Calculated properties

Crystal & Case & Theory & Remark & lg(k/s⁻¹) for surmounting the energy barrier from the path's initial geometry at 25 °C & lg(k/s⁻¹) for surmounting the energy barrier from the path's initial geometry at 250 °C & lg(k/s⁻¹) for surmounting the energy barrier from the path's initial geometry at 600 °C \\
\hline
pristine (0001) facet of β-phase Si$_3$N$_4$ & etch step CHF3(g) → CHF (on 1 N) + 2 F (each on 1 Si), with the surface's Si-N parted (CHF3 breaking its C-F bond), A$_{cell}$ = 1.50 nm² & transition-state theory on rev-vdW-DF2//r2SCAN+rVV10 & not checked against measurements; the surface is metastable, as it has a lower form & 11.0 & 11.8 & 12.2 \\